Calculated properties

AlAs, Al-site Mn (MnAl), in its lowest form at each charge by HSE (remark: a charge isn't stable at this strain; not checked against measurements) -> change in defect formation energy at +2% biaxial strain in the (001) plane, most favorable orientation, charge state +1, Fermi level at the VBM 4 meV, formation enthalpy change of the defect in charge state +1 with uniaxial loading along [110] to -1% strain, preferred orientation, Fermi energy at the valence-band edge 37 meV